According to r2SCAN on r2SCAN+rVV10 geometries, a surface Mo atom (bonded to O and 10 Mo, and to N of the adsorbate; 0.9 Å below the adsorbate-free surface's top heavy atom) beside reacted Ta(NMe2)5 (split into C8H24N4Ta (on Mo and O) and C2H6N (on Mo)) on Mo(110) slab with a p(2×1) array of O adatoms in threefold-coordinated hollows (½ monolayer) (coverage 0.89 per nm²) (remark: other products may be lower) has a Bader charge of Mo (ground state) of 0.57 e and a Bader charge of Mo (with the core hole, counting its charge) of 0.14 e. At the r²SCAN level, molybdenum interstitial in amorphous HfSiO$_4$ (charge +2, mean over cells' lowest sites) (remark: a learned potential made the glass) shows a Bader charge of Mo of 1.47 e and a net spin moment of 4 μB. At the r²SCAN level, molybdenum interstitial in amorphous Ga$_2$O$_3$ (charge +3, mean over cells' lowest sites) (remark: a learned potential made the glass) shows a Bader charge of Mo of 2.02 e and a net spin moment of 3 μB. At the r²SCAN level, the N–H complex ($\mathrm{N_{S}}$–$\mathrm{H_{i}}$) in 2H-MoS$_2$ (2H polytype, at the measured lattice, charge 0) shows a Bader charge of Mo (mean over 3 atoms 2.4 Å from the defect's centre) of 1.37 e, a Bader charge of S (mean over 6 atoms 3.1 Å from the defect's centre) of -0.64 e, a Bader charge of S (one atom 3.2 Å from the defect's centre) of -0.61 e, a Bader charge of S (mean over 3 atoms 3.5 Å from the defect's centre) of -0.65 e and a Bader charge of Mo (one atom 4.0 Å from the defect's centre) of 1.26 e.